Cu3AsS4 (I-42m) by HSE06 (remark: doubtful: it includes the strain energy of another functional's geometry) => formation energy -0.28 eV per atom; vs lab value: Cu3AsS4 (phase not stated): formation enthalpy = -172.2 kJ/mol (298 K, EMF)
BiNiTb (F-43m) by PBEsol => bulk modulus 87 GPa
Ti2Nb2Ge3 (R-3m) by PBEsol => formation energy -0.27 eV per atom
Cu2GeSe2Te (Imm2) by PET-OMat-S (machine-learned potential) (remark: without LO-TO splitting) => highest zone-center phonon 245 cm⁻¹
Ni9FeTi2 (P4/mmm) by optB88-vdW => magnetic moment 0.39 μB per atom
Al2TeO6 (P-31m), biaxially strained by +3% in the (11-20) plane, cell otherwise fixed by HSE06 => calculated smallest direct gap 3.030 eV, hole mass (harmonic mean over directions) 0.940 m_e, energy relative to the unstrained cell 28.61 meV/atom, mean in-plane stress, positive in tension 15.92 GPa
Zr3NbCN3 (Amm2) by PBEsol+DMFT => largest lasting moment of a d shell in the paramagnet 0.117 μB, largest instantaneous moment of a d shell 1.624 μB, mass enhancement of the quasiparticles 1.052
Pd2BaTe4 (P21/m) by MACE-MPA-0 (machine-learned potential) (remark: without LO-TO splitting) => highest zone-center phonon 196 cm⁻¹
RhPd2Cr (P4/mmm) by PET-OMat-S (machine-learned potential) (remark: without LO-TO splitting) => highest zone-center phonon 224 cm⁻¹
Al6RuCo (R3m) by SevenNet-0 (machine-learned potential) => shear modulus (Hill average) 25.96 GPa, Young's modulus (Hill average) 70.70 GPa, elastic constant C11 135.1 GPa, elastic constant C12 74.68 GPa, elastic constant C13 61.09 GPa, elastic constant C33 109.9 GPa
PdGa6 (P4/mmm) by TPSS (remark: doubtful: it includes the strain energy of another functional's geometry) => formation energy -0.16 eV per atom
Al4CdSe7 (C2/c) by PBEsol => volume 26.0 Å³ per atom